Crystal	System	Functional	Remark	Lowest saddle-point energy relative to the initial site for one H hop between metals, q = -1 [eV]
hydrogen interstitial in melt-quenched amorphous InGaZnO4 (3 K/ps)	averaged over 3 sites, each with 1 In neighbours	HSE06	a learned potential made the glass; not checked against measurements; in r2SCAN it would probably ionise first at some sites	0.43